Computed values

| Compound | Case | Theory | Remark | ΔE_seg for the preferred segregation site, vs an interstitial site in bulk IrAl (<0 = bound) [eV] |
|---|---|---|---|---|
| interstitial F at the Σ5 (310)[001] symmetric tilt grain boundary in CsCl-type IrAl | one solute atom per 0.85 nm² | RPBE | not checked against measurements | -3.65 |